DFT results

r2SCAN+rVV10 run on a free-standing (110) film of 6 cation layers cut from tetragonal (P42/nmc) ZrO2, indexed on a 3.6 × 3.6 × 5.2 Å cell, with 1 NH3 taken up on each face per 26 Å² cell (remark: not checked against measurements; it may have no barrier to the lower form; sensitive to the arrangement of H; only metastable) finished: mean bond length of OH bound to 2 cations (at the face with the lower vacuum level) = 2.14 Å, mean Bader charge of OH bound to 2 cations (at the face with the lower vacuum level) = -0.67 e
r2SCAN-D4//ωB97X-D3(BJ) run on gaseous SnMe2(iPr), name: isopropyldimethyltin (remark: not checked against measurements) finished: vertical ionization energy = 7.03 eV, adiabatic ionization energy = 6.29 eV, vertical electron affinity = 0.89 eV, adiabatic electron affinity = 1.59 eV, anion vertical detachment energy = 1.91 eV
r2SCAN on r2SCAN+rVV10 geometries run on fluorinated monoclinic HfO2(-111), with 18.3 F per nm², surface Hf atom (bonded to 5 F and 2 O, and to N of the adsorbate; 1.0 Å below the adsorbate-free surface's top heavy atom) beside intact adsorbed Hf(NMe2)4, coverage 0.76 per nm² (remark: the surface is metastable, as it has a lower form; a bond of the surface opens) finished: Bader charge of Hf (ground state) = 2.71 e
optB88-vdW//rev-vdW-DF2 run on reaction Ru(chd)(CO)* → Ru(CO)* + chd* on Al-terminated RuAl(100), chd: 1,3-cyclohexadiene (remark: this method puts whole depositions too far uphill) finished: reaction energy (each species adsorbed separately) = 0.46 eV
rev-vdW-DF2 run on B-doped stepped Ru(10-15) (one dopant atom on the Ru site 3.9 Å below the surface) finished: height of B above the clean surface's top atoms = -4.04 Å, displacement of B from the lattice site = 0.64 Å, distance from B to the nearest Ru = 2.21 Å, Bader charge of B = -0.08 e, largest displacement of a host atom = 0.21 Å
rev-vdW-DF2 run on elementary step N2H4* → NH2NH* + H* on F-covered Mo(110) with 7.1 preadsorbed F atoms per nm², lateral cell area: 1.12 nm² (remark: the layer rearranges into a higher form than its reference, and a lower one may exist) finished: N-H distance in the transition state (breaking bond) = 1.32 Å, magnitude of the transition state's imaginary frequency (rigid slab) = 1156 cm-1, net Bader charge on the adsorbate in the transition state = -0.16 e, zero-point correction to the forward barrier = -0.21 eV
transition-state theory on rev-vdW-DF2//r2SCAN+rVV10 run on clean Si(001)-(2×1) with one subsurface C atom just below the reaction site, reaction PH3(g) → PH2* + H* (dissociative adsorption) at the two atoms of one dimer (bare Si and bare Si), lateral cell area of 2.36 nm² (remark: r2SCAN+rVV10 missed its lab check on barriers; the adsorbed state is at another site) finished: log10 of the rate constant of crossing the barrier in s⁻¹ (from the adsorbed state, 400 °C) = 7.5, log10 of the rate constant of crossing the barrier in s⁻¹ (from the adsorbed state, 600 °C) = 8.6, log10 of the rate constant of crossing the barrier in s⁻¹ (from the adsorbed state, 800 °C) = 9.2, log10 of the rate constant of crossing the barrier in s⁻¹ (from the adsorbed state, 1000 °C) = 9.7
rev-vdW-DF2 run on gaseous C8H12O8Si (SMILES CC(=O)O[Si](OC(C)=O)(OC(C)=O)OC(C)=O), from the crystal with space group P-421c, 2 formula units per primitive cell finished: dipole moment = 0.00 D, lowest harmonic wavenumber = 27 cm-1, mean Si-O bond length = 1.655 Å
HSE06 on r2SCAN+rVV10 geometries run on polar orthorhombic (Pca21) HfO2 with Gd on 3.12% of the cation sites and Nb on 3.12% of the cation sites, stress-free, one quasi-random Hf30GdNbO64 cell, uniform polarization reversal through the tetragonal structure (remark: not checked against measurements) finished: switching barrier = 67.5 meV per formula unit
r2SCAN run on Si2CN4 (space group Aea2), arsenic substituting for carbon finished: Bader charge of the As atom (defect charge -1) = 1.33 e
RPBE//rev-vdW-DF2 run on dissociation of SiCl3N(C(CH3)(NCH3))(CH3)* into Me-amd* and SiCl3* on Co/Si-terminated CoSi(100), Me-amd: N,N'-dimethylacetamidinate (remark: DFT didn't follow the whole path) finished: energy of the transition state relative to the gas-phase reactant = 1.00 eV
r2SCAN+rVV10 run on CH2 adsorbate on dimerized Si0.5Ge0.5(100), 2×1 reconstruction, every dimer atom carrying exactly one H, adsorbed without dissociation, 0.82/nm² (remark: not checked against measurements; one random arrangement of the alloy; at best metastable, as a reacted form is lower in r2SCAN+rVV10; a bond of the surface opens) finished: adsorption energy (negative if bound) = -3.48 eV
PBE0-D3(BJ) run on the gas-phase reaction TiCl3(OAc) → TiCl3 + OAc (remark: not checked against measurements) finished: bond dissociation enthalpy at 298 K = 371.5 kJ/mol, reaction entropy at 298 K and 1 bar = 181 J/(mol K)
PBEsol ΔSCF on r2SCAN+rVV10 geometries run on Si(100)-(2×1), with one F on each dimer atom, N atom (bonded to 2 C, and to Si of the surface) of intact adsorbed pyridine, coverage 0.85 per nm² (remark: not checked against measurements; at best metastable, as a reacted form is lower; less sure, as electrons probably drifted into a level that the hole pulls down) finished: core-level N 1s binding-energy shift (relative to N bonded to 2 C in gaseous pyridine) = 2.02 eV
ωB97M-V//ωB97X-D3(BJ) run on reaction PtCl3⁺(g) → PtCl2(g) + Cl⁺(g) (remark: not checked against measurements) finished: dissociation energy at 0 K = 4.72 eV
HSE06 run on InAl7N8 (space group Cm), tantalum substituting for indium, chemically ordered alloy finished: emission width at 300 K (hole capture at charge +1) = 0.62 eV
r2SCAN run on amorphous InGaZnO4 with a low mass density of 5.24 g cm⁻³, O atom (bonded to 3 In and 1 Zn; 3.90 Å from the defect) at an O vacancy (charge +2; the missing O was bonded to 2 In, 1 Ga and 1 Zn; nearest metals Zn at 1.9 Å, Ga at 2.0 Å, In at 2.3 Å, In at 3.1 Å and In at 3.6 Å) (remark: not checked against measurements; a learned potential made the glass; includes a lasting rearrangement of the glass; without the cell's charged background, about 0.2 eV higher per unit of positive charge; with the core hole its sign may differ) finished: initial-state O 1s binding-energy shift (relative to its element's mean in the defect-free film) = 0.15 eV, initial-state O 1s binding-energy shift (relative to the same atom without the defect) = -0.07 eV
PBEsol + Boltzmann transport with a constant mean free path run on La2Pd2Pb (space group P4/mbm), at the r2SCAN equilibrium geometry (remark: the same calculation in r2SCAN missed its lab check; the mean Hall coefficient's sign depends on the scattering that is assumed) finished: ordinary weak-field Hall coefficient at 295 K (negative if electron-like) (field along a) = -0.177 ×10⁻¹⁰ m³/C, ordinary weak-field Hall coefficient at 295 K (negative if electron-like) (field along c) = -2.82 ×10⁻¹⁰ m³/C, ordinary weak-field Hall coefficient at 295 K (negative if electron-like) (averaged over directions) = -1.06 ×10⁻¹⁰ m³/C
transition-state theory on RPBE//r2SCAN+rVV10 run on α-cristobalite SiO2(101) with 4.9 single silanols per nm², reaction O-Si(nPr)(OMe)2* + H → O-Si(nPr)(OMe)* + MeOH (ligand's removal by a hydrogen atom; following O-H* + Si(nPr)(OMe)3 → O-Si(nPr)(OMe)2* + MeOH; the grafted Si is bonded to one O of the surface), 1.63 nm² cell (remark: not checked against measurements) finished: log10 of the rate of crossing the barrier in s⁻¹ (from the gas at 1 Torr, per free site, 100 °C) = -10.0, log10 of the rate of crossing the barrier in s⁻¹ (from the gas at 1 Torr, per free site, 200 °C) = -6.8, log10 of the rate of crossing the barrier in s⁻¹ (from the gas at 1 Torr, per free site, 300 °C) = -4.7, log10 of the rate of crossing the barrier in s⁻¹ (from the gas at 1 Torr, per free site, 400 °C) = -3.3
r2SCAN on HSE06 geometries run on alpha-GaN, complex of oxygen substituting for nitrogen and a gallium monovacancy, charge 0, spin 1, about Cs symmetry, nucleus: Ga with 4 N at 1.93 to 1.94 Å, 1.93 Å from the atom with the most spin, mean of 2 alike (remark: the ground state is unsure; the isotropic part lacks core polarization; in a test radical the isotropic part was over 25% off the all-electron value) finished: isotropic ⁶⁹Ga hyperfine coupling a = -49.5 MHz, axial ⁶⁹Ga hyperfine coupling b (A∥ = a + 2b) = 1.75 MHz
LDA run on wurtzite Al0.75Sc0.25N with La on 8.33% of the cation sites, (0001) film at +3% biaxial strain, one quasi-random Al32Sc12La4N48 cell, single domain (remark: not checked against measurements) finished: piezoelectric constant e33 = 3.57 C/m², piezoelectric constant e31 = -0.75 C/m², piezoelectric constant e15 = -0.28 C/m², piezoelectric constant e31,f of a clamped film = -3.62 C/m²
r2SCAN+rVV10 run on zinc- and titanium-codoped wurtzite AlN, with 12.5% and 12.5% of cation sites occupied, respectively, σ = 0, Al36Zn6Ti6N48 SQS (one configuration), homogeneous P reversal, wurtzite → h-BN-like → inverted wurtzite (remark: not checked against measurements) finished: switching barrier = 158.1 meV per formula unit, energy of the reversed state relative to the start, with the dopants left in place = -4.3 meV per formula unit, spontaneous polarization (half the charge switched along c) = 129.3 μC/cm²
LAK + Landauer transport run on (012) twinning boundary of C54 TiSi2, with c the longest axis and a the shortest (remark: the same calculation in r2SCAN missed its lab check on pure metals' clean boundaries) finished: specific resistance = 2.47 fΩ m², mean electron reflection probability = 59.2 %, Landauer conductance per area = 0.2399 ×10¹⁵ S/m²
r2SCAN+rVV10//rev-vdW-DF2 run on reaction Ir(CH2CHCHCH2)(Cp)* + O* → Ir(cyclo[CCHCHCHCH])(CH2CHCHCH2)* + OH* on Ir(211) (remark: the same calculation in rev-vdW-DF2 missed its lab check; the barrier may be far too high, as the path may not begin at the reactant's lowest pose) finished: activation barrier from the separately adsorbed reactants = 1.49 eV